Calculated properties

Formula; Theory; Remark; Relative energy of substitutional W, referenced to the most stable W state there [eV]; Energy of the W_Mo–V_Mo pair relative to the most stable W state there [eV]
W diffusion along the Σ3(112)[1-10] symmetric tilt GB in bcc Mo; DFT (r2SCAN); this method missed its lab check; 0.00; 2.69